{"formula": "bare Ru(0001)", "case": "reaction HfCp(NMe2)3 → C11H22HfN3* + H* (by C-H scission; HfCp(NMe2)3 = (cyclopentadienyl)tris(dimethylamido)hafnium) at a full inhibitor layer of butyltrihydroxysilane (bound by Si(nBu)(OH)3 → SiC4H11O3* + ½ H2; 5.1 per nm²), less one molecule per cell,, 1.57 nm² cell, gas at 10 Pa", "xc": "transition-state theory on rev-vdW-DF2//r2SCAN+rVV10", "remark": "not checked against measurements; a higher saddle may lie on the way; a product has no bond to the surface, and might desorb; an unconfirmed saddle; assumes that the H is carried off; the reference layer relaxed to a lower form; with estimated vibrations", "log10 of net reaction events per site per second at 150 °C, disregarding competing reactions": -34.2, "log10 of net reaction events per site per second at 250 °C, disregarding competing reactions": -29.0, "log10 of net reaction events per site per second at 350 °C, disregarding competing reactions": -25.4}
{"formula": "Si(110), with one H on each top Si atom", "case": "reaction Si3H8 → SiH(SiH3)2* + H* (opening one of the surface's Si-Si bonds), 1.25 nm² cell, gas at 10 Pa", "xc": "transition-state theory on rev-vdW-DF2//r2SCAN+rVV10", "remark": "this method missed its lab check on sticking probabilities; the product can fall back, so it assumes a further step that takes 1 s; with estimated vibrations", "log10 of net reaction events per site per second at 150 °C, disregarding competing reactions": -24.7, "log10 of net reaction events per site per second at 250 °C, disregarding competing reactions": -20.3, "log10 of net reaction events per site per second at 350 °C, disregarding competing reactions": -19.0, "log10 of net reaction events per site per second at 450 °C, disregarding competing reactions": -18.2}
{"formula": "a-SiO2 (4.1 OH/nm²)", "case": "reaction O-[C3H9Si]* + AlH3(NMe3) → O-AlH2(NMe3)* + [C3H9Si]H (AlH3(NMe3) = trihydrido(trimethylamine)aluminium) at a full inhibitor layer of (dimethylamino)trimethylsilane (bound by SiMe3(NMe2) + H* → SiC3H9* + C2H7N; 2.8 per nm²), in-plane cell area 1.45 nm², pressure of the gas 10 Pa", "xc": "transition-state theory on optB88-vdW//r2SCAN+rVV10", "remark": "not checked against measurements; one patch of a glass that a learned potential made; the slab has a lower form; with estimated vibrations", "log10 of net reaction events per site per second at 150 °C, disregarding competing reactions": -7.7, "log10 of net reaction events per site per second at 250 °C, disregarding competing reactions": -6.4, "log10 of net reaction events per site per second at 350 °C, disregarding competing reactions": -5.5}
{"formula": "pristine Cu(111)", "case": "reaction [C7H5O2]* + HfCl4 → Cl* + [C7H5O2]HfCl3* at a full inhibitor layer of benzoic acid (bound by PhCOOH → C7H5O2* + ½ H2; 5.4 per nm²), in-plane cell area 1.48 nm², pressure of the gas 10 Pa", "xc": "transition-state theory on r2SCAN+rVV10", "remark": "not checked against measurements; a chelated product may be lower; an inhibitor lifts off the surface, over an unknown barrier; from a constrained structure, not a true saddle; includes a rearrangement of the surface; the top may be a constrained point on the way into the layer; with estimated vibrations", "log10 of net reaction events per site per second at 150 °C, disregarding competing reactions": -16.2, "log10 of net reaction events per site per second at 250 °C, disregarding competing reactions": -12.8, "log10 of net reaction events per site per second at 350 °C, disregarding competing reactions": -10.5}
{"formula": "a-Al2O3 (7.2 OH/nm²)", "case": "reaction O-H* + MoO2Cl2 → O-MoO2Cl* + HCl at a full inhibitor layer of pinacolborane (bound by HBpin + H* → BC6H12O2* + H2; 2.7 per nm²), less one molecule per cell,, in-plane cell area 1.11 nm², pressure of the gas 10 Pa", "xc": "transition-state theory on optB88-vdW//r2SCAN+rVV10", "remark": "not checked against measurements; one patch of a glass that a learned potential made; other bonds change too; the slab has a lower form; with estimated vibrations", "log10 of net reaction events per site per second at 250 °C, disregarding competing reactions": 3.9, "log10 of net reaction events per site per second at 400 °C, disregarding competing reactions": 3.0, "log10 of net reaction events per site per second at 550 °C, disregarding competing reactions": 2.3}
{"formula": "bare Rh(111)", "case": "reaction [C6H6N]* + MoO2Cl2 → Cl* + [C6H6N]MoO2Cl at a full inhibitor layer of aniline (bound by aniline → C6H6N* + ½ H2; 3.0 per nm²), 0.99 nm² cell, gas at 10 Pa", "xc": "transition-state theory on optB88-vdW//r2SCAN+rVV10", "remark": "not checked against measurements; an unconfirmed saddle; its electronic state is in doubt; r2SCAN+rVV10's magnetism here may be an artefact; the separated products may be too high; with estimated vibrations", "log10 of net reaction events per site per second at 250 °C, disregarding competing reactions": 0.3, "log10 of net reaction events per site per second at 400 °C, disregarding competing reactions": 0.2, "log10 of net reaction events per site per second at 550 °C, disregarding competing reactions": 0.2}
{"formula": "pristine W(110)", "case": "reaction [C6H6N]* + WF6 → F* + [C6H6N]WF5* at a full inhibitor layer of aniline (bound by aniline → C6H6N* + ½ H2; 2.7 per nm²), in-plane cell area 1.48 nm², pressure of the gas 10 Pa", "xc": "transition-state theory on rev-vdW-DF2//r2SCAN+rVV10", "remark": "not checked against measurements; from a constrained structure, not a true saddle; the adsorbed precursor is ionized, so this holds only at about one per cell; the product can fall back, so it assumes a further step that takes 1 s; with estimated vibrations", "log10 of net reaction events per site per second at 250 °C, disregarding competing reactions": -6.8, "log10 of net reaction events per site per second at 400 °C, disregarding competing reactions": -8.1, "log10 of net reaction events per site per second at 550 °C, disregarding competing reactions": -9.0}
{"formula": "Si0.5Ge0.5(100), with OH on each dimer's Si and H on its Ge, on alternate sides of the row", "case": "reaction O-H* + Hf(NMe2)4 → O-Hf(NMe2)3* + HNMe2 (Hf(NMe2)4 = tetrakis(dimethylamido)hafnium) at a full inhibitor layer of (dimethylamino)trimethylsilane (bound by SiMe3(NMe2) + H* → SiC3H9* + C2H7N; 3.3 per nm²), less one molecule per cell,, 1.22 nm² cell, gas at 10 Pa", "xc": "transition-state theory on optB88-vdW//r2SCAN+rVV10", "remark": "not checked against measurements; from a constrained structure, not a true saddle; one random arrangement of the alloy; with estimated vibrations", "log10 of net reaction events per site per second at 150 °C, disregarding competing reactions": 2.2, "log10 of net reaction events per site per second at 250 °C, disregarding competing reactions": 0.5, "log10 of net reaction events per site per second at 350 °C, disregarding competing reactions": -0.6}
{"formula": "bare NiSi(010) slab cut from the Pnma cell with b as its shortest edge", "case": "reaction HfCp(NMe2)3 → C11H22HfN3* + H* (by C-H scission; HfCp(NMe2)3 = (cyclopentadienyl)tris(dimethylamido)hafnium), in-plane cell area 1.13 nm², pressure of the gas 10 Pa", "xc": "transition-state theory on optB88-vdW//r2SCAN+rVV10", "remark": "r2SCAN+rVV10 missed its lab check on sticking probabilities; assumes that the H is carried off; crowded by its periodic images; the slab has a lower form", "log10 of net reaction events per site per second at 150 °C, disregarding competing reactions": -4.1, "log10 of net reaction events per site per second at 250 °C, disregarding competing reactions": -2.3, "log10 of net reaction events per site per second at 350 °C, disregarding competing reactions": -3.0, "log10 of net reaction events per site per second at 450 °C, disregarding competing reactions": -3.6}
{"formula": "β-Si3N4(0001) with 6.0 Si-H/nm² and 6.0 NH/nm²", "case": "reaction Ru(dmbd)(CO)3 → Ru(dmbd)(CO)2* + CO (Ru(dmbd)(CO)3 = tricarbonyl(2,3-dimethylbutadiene)ruthenium), in-plane cell area 1.50 nm², pressure of the gas 10 Pa", "xc": "transition-state theory on rev-vdW-DF2//r2SCAN+rVV10", "remark": "this method missed its lab check on sticking probabilities", "log10 of net reaction events per site per second at 150 °C, disregarding competing reactions": -21.7, "log10 of net reaction events per site per second at 250 °C, disregarding competing reactions": -17.6, "log10 of net reaction events per site per second at 350 °C, disregarding competing reactions": -14.7, "log10 of net reaction events per site per second at 450 °C, disregarding competing reactions": -12.6}
{"formula": "bare a-HfO2", "case": "reaction Ru(tmm)(CO)3 → Ru(tmm)(CO)2* + CO (Ru(tmm)(CO)3 = tricarbonyl(trimethylenemethane)ruthenium) at a full inhibitor layer of aniline (bound by aniline → C6H6N* + H*; 1.7 per nm²), less one molecule per cell,, in-plane cell area 1.19 nm², pressure of the gas 10 Pa", "xc": "transition-state theory on HSE06-D3(BJ)//r2SCAN+rVV10", "remark": "not checked against measurements; one patch of a glass that a learned potential made; the reference layer relaxed to a lower form; with estimated vibrations", "log10 of net reaction events per site per second at 150 °C, disregarding competing reactions": -3.9, "log10 of net reaction events per site per second at 250 °C, disregarding competing reactions": -3.3, "log10 of net reaction events per site per second at 350 °C, disregarding competing reactions": -2.9}
{"formula": "pristine Mo(110)", "case": "reaction MoCl5 → MoCl4* + Cl* at a full inhibitor layer of (dimethylamino)dimethyl(3,3,3-trifluoropropyl)silane (bound by SiMe2(C2H4CF3)(NMe2) → SiC7H15NF3* + ½ H2; 2.0 per nm²), less one molecule per cell,, in-plane cell area 1.54 nm², pressure of the gas 10 Pa", "xc": "transition-state theory on rev-vdW-DF2//r2SCAN+rVV10", "remark": "not checked against measurements; an upper limit; its electronic state is in doubt; other bonds change too; with estimated vibrations", "log10 of net reaction events per site per second at 250 °C, disregarding competing reactions": 4.1, "log10 of net reaction events per site per second at 400 °C, disregarding competing reactions": 4.1, "log10 of net reaction events per site per second at 550 °C, disregarding competing reactions": 4.0}
{"formula": "hydroxylated monoclinic ZrO2(-111), with 4.5 bridging OH per nm²", "case": "reaction O-H* + Ru(C6H6)(chd) → O-Ru(C6H6)(chd·H)* (Ru(C6H6)(chd) = (benzene)(1,3-cyclohexadiene)ruthenium), 1.33 nm² cell, gas at 10 Pa", "xc": "transition-state theory on HSE06-D3(BJ)//r2SCAN+rVV10", "remark": "r2SCAN+rVV10 missed its lab check on sticking probabilities; a lower path may exist; the product can fall back, so it assumes a further step that takes 1 s; the saddle may be that of another motion; with estimated vibrations", "log10 of net reaction events per site per second at 150 °C, disregarding competing reactions": -14.4, "log10 of net reaction events per site per second at 250 °C, disregarding competing reactions": -14.5, "log10 of net reaction events per site per second at 350 °C, disregarding competing reactions": -14.6, "log10 of net reaction events per site per second at 450 °C, disregarding competing reactions": -14.7}
{"formula": "AlN(0001), with NH2 on three in four of the top Al atoms and NH3 on the rest, carrying the product of Mo(MeCp)(CO)2(NO) → Mo(MeCp)(CO)(NO)* + CO", "case": "reaction Mo(MeCp)(CO)(NO)* + H2 → MoH(CO)(NO)* + MeCpH, in-plane cell area 1.00 nm², pressure of the gas 10 Pa", "xc": "transition-state theory on HSE06-D3(BJ)//r2SCAN+rVV10", "remark": "not checked against measurements; other bonds change too; the adsorbed and transition states count from slightly different forms of the surface; the polar slab has an unscreened field; the reference surface relaxed to a lower form", "log10 of net reaction events per site per second at 150 °C, disregarding competing reactions": -13.5, "log10 of net reaction events per site per second at 250 °C, disregarding competing reactions": -10.3, "log10 of net reaction events per site per second at 350 °C, disregarding competing reactions": -8.1, "log10 of net reaction events per site per second at 450 °C, disregarding competing reactions": -6.5}
{"formula": "amorphous MoO3 with 4.1 × 10¹⁴ OH/cm² (model of Mo native oxide)", "case": "reaction O-H* + Hf(NMe2)4 → O-Hf(NMe2)3* + HNMe2 (Hf(NMe2)4 = tetrakis(dimethylamido)hafnium) at a full inhibitor layer of 3-hexyne (bound by hexyne + H* → C6H11*; 2.7 per nm²), less one molecule per cell,, in-plane cell area 1.46 nm², pressure of the gas 10 Pa", "xc": "transition-state theory on HSE06-D3(BJ)//r2SCAN+rVV10", "remark": "not checked against measurements; a surface atom is drawn up, over an unknown barrier; from a constrained structure, not a true saddle; one patch of a glass that a learned potential made; with estimated vibrations", "log10 of net reaction events per site per second at 150 °C, disregarding competing reactions": 4.1, "log10 of net reaction events per site per second at 250 °C, disregarding competing reactions": 4.1, "log10 of net reaction events per site per second at 350 °C, disregarding competing reactions": 3.7}
{"formula": "Cu2O(100) with 5.6 bridging OH per nm² (a model of copper's native oxide)", "case": "reaction Ru(cymene)(chd) → C16H21Ru* + H* (by C-H scission, and then H2O leaves to the gas, taking the surface's OH with it; Ru(cymene)(chd) = (1,3-cyclohexadiene)(p-cymene)ruthenium), 1.43 nm² cell, gas at 10 Pa", "xc": "transition-state theory on r2SCAN+rVV10", "remark": "this method missed its lab check on sticking probabilities; a lower path may exist; an upper limit; crowded by its periodic images", "log10 of net reaction events per site per second at 150 °C, disregarding competing reactions": -4.5, "log10 of net reaction events per site per second at 250 °C, disregarding competing reactions": -3.6, "log10 of net reaction events per site per second at 350 °C, disregarding competing reactions": -3.3, "log10 of net reaction events per site per second at 450 °C, disregarding competing reactions": -3.1}
{"formula": "TiN(111), with a full layer of O in the places of the next N, and H on one O in three, carrying the product of Ru(chd)(CO)3 → Ru(chd)(CO)2* + CO", "case": "reaction Ru(chd)(CO)2* + H2 → RuH(chd)(CO)2* + H* (with that H on an atom that held the fragment), 0.93 nm² cell, gas at 10 Pa", "xc": "transition-state theory on optB88-vdW//r2SCAN+rVV10", "remark": "not checked against measurements; other bonds change too; the product can fall back, so it assumes a further step that takes 1 s; with estimated vibrations", "log10 of net reaction events per site per second at 150 °C, disregarding competing reactions": -17.2, "log10 of net reaction events per site per second at 250 °C, disregarding competing reactions": -16.0, "log10 of net reaction events per site per second at 350 °C, disregarding competing reactions": -15.1, "log10 of net reaction events per site per second at 450 °C, disregarding competing reactions": -14.6}
{"formula": "disordered RuO2 layer on Ru(0001), with 3.8 OH per nm² (a model of ruthenium's native oxide)", "case": "reaction hexyne → C6H10* (in which the surface's O-H bond parts; hexyne = 3-hexyne), 1.57 nm² cell, gas at 10 Pa", "xc": "transition-state theory on r2SCAN+rVV10", "remark": "this method missed its lab check on sticking probabilities; one patch of a glass that a learned potential made; the saddle covers only part of the step", "log10 of net reaction events per site per second at 150 °C, disregarding competing reactions": -0.1, "log10 of net reaction events per site per second at 250 °C, disregarding competing reactions": 0.6, "log10 of net reaction events per site per second at 350 °C, disregarding competing reactions": 0.4, "log10 of net reaction events per site per second at 450 °C, disregarding competing reactions": 0.2}
{"formula": "(0001)-oriented hexagonal La2O3 with a hydroxyl-terminated surface carrying 10.0 OH sites per nm²", "case": "reaction HfCl4 → HfCl3* + Cl* at a full inhibitor layer of butanethiol (bound by BuSH + OH* → C4H9S* + H2O; 5.8 per nm²), less one molecule per cell,, in-plane cell area 1.20 nm², pressure of the gas 10 Pa", "xc": "transition-state theory on rev-vdW-DF2//r2SCAN+rVV10", "remark": "not checked against measurements; from a constrained structure, not a true saddle; other bonds change too; the inhibitors move aside, over an unknown barrier; the product can fall back, so it assumes a further step that takes 1 s; the slab has a lower form; the surface has many forms, and lower ones may exist; the top may be a constrained point on the way into the layer; with estimated vibrations", "log10 of net reaction events per site per second at 150 °C, disregarding competing reactions": -5.2, "log10 of net reaction events per site per second at 250 °C, disregarding competing reactions": -4.8, "log10 of net reaction events per site per second at 350 °C, disregarding competing reactions": -5.3}
{"formula": "amorphous WO3 with 4.1 OH per nm² (a model of tungsten's native oxide)", "case": "reaction Ru(tmm)(CO)3 → Ru(tmm)(CO)2* + CO (Ru(tmm)(CO)3 = tricarbonyl(trimethylenemethane)ruthenium) at a full inhibitor layer of 3-hexyne (bound by hexyne + H* → C6H11*; 2.7 per nm²), less one molecule per cell,, 1.46 nm² cell, gas at 10 Pa", "xc": "transition-state theory on optB88-vdW//r2SCAN+rVV10", "remark": "not checked against measurements; from a constrained structure, not a true saddle; one patch of a glass that a learned potential made; with estimated vibrations", "log10 of net reaction events per site per second at 150 °C, disregarding competing reactions": -13.6, "log10 of net reaction events per site per second at 250 °C, disregarding competing reactions": -11.1, "log10 of net reaction events per site per second at 350 °C, disregarding competing reactions": -9.4}